With DFT-r2SCAN, we obtain for ScRh3B2 (Cm) a highest zone-centre vibrational wavenumber excluding the longitudinal-optical (LO) shift of 711 cm^-1, a lowest optic-mode frequency ω_opt,min of 40 cm^-1 and an in-phase vibration frequency of Sc and its periodic replicas of 166 cm^-1.